{"formula": "Ru2Pt3", "sg": "R-3m", "xc": "r2SCAN", "frequency of the lowest Γ-point optical mode (negative values denote imaginary frequencies) [1/cm]": 47.76}
{"formula": "La3YS6", "sg": "P3m1", "case": "-1.5% biaxial strain in the (11-20) plane, other dimensions held", "xc": "PBEsol", "frequency of the lowest Γ-point optical mode (negative values denote imaginary frequencies) [1/cm]": 62.39, "ε_∞ (isotropic average)": 7.619, "n_avg (long-wavelength limit, mean over directions)": 2.760}
{"formula": "ScBiS3", "sg": "R3c", "case": "-1.6% uniaxial strain along [1-100]", "xc": "PET-OMAD-S (machine-learned potential)", "frequency of the lowest Γ-point optical mode (negative values denote imaginary frequencies) [1/cm]": 58.44}
{"formula": "Sr4HfPbO8", "sg": "P2/m", "xc": "PBEsol", "frequency of the lowest Γ-point optical mode (negative values denote imaginary frequencies) [1/cm]": 37.34, "ε_∞ (isotropic average)": 4.346, "n_avg (long-wavelength limit, mean over directions)": 2.085}
{"formula": "MnFe2ZnN", "sg": "P4/mmm", "xc": "PET-OMat-S (machine-learned potential)", "frequency of the lowest Γ-point optical mode (negative values denote imaginary frequencies) [1/cm]": 161.1}
{"formula": "Ti3Nb2Au", "sg": "P4/mmm", "xc": "PBEsol", "frequency of the lowest Γ-point optical mode (negative values denote imaginary frequencies) [1/cm]": 81.45}
{"formula": "Mg8SeSTe6", "sg": "Pm", "case": "+1% uniaxial strain along [010]", "xc": "PBEsol", "frequency of the lowest Γ-point optical mode (negative values denote imaginary frequencies) [1/cm]": 39.08}
{"formula": "Fr2KYBr6", "sg": "Fm-3m", "xc": "PBEsol", "frequency of the lowest Γ-point optical mode (negative values denote imaginary frequencies) [1/cm]": -26.92, "ε_∞ (isotropic average)": 3.030, "n_avg (long-wavelength limit, mean over directions)": 1.741, "optical birefringence (extraordinary minus ordinary)": 0.000}
{"formula": "AsF4", "sg": "P1", "xc": "rVV10", "frequency of the lowest Γ-point optical mode (negative values denote imaginary frequencies) [1/cm]": 56.83}
{"formula": "ReNi8", "sg": "I4/mmm", "xc": "PBEsol", "frequency of the lowest Γ-point optical mode (negative values denote imaginary frequencies) [1/cm]": 155.2}
{"formula": "hexagonal-diamond Ge", "sg": "P63/mmc", "case": "-2% uniaxial strain along [1-100]", "xc": "r2SCAN", "frequency of the lowest Γ-point optical mode (negative values denote imaginary frequencies) [1/cm]": 57.36}
{"formula": "ZrPtSn", "sg": "F-43m", "case": "+1.5% uniaxial strain along [001]", "xc": "PET-OMAD-S (machine-learned potential)", "frequency of the lowest Γ-point optical mode (negative values denote imaginary frequencies) [1/cm]": 161.9}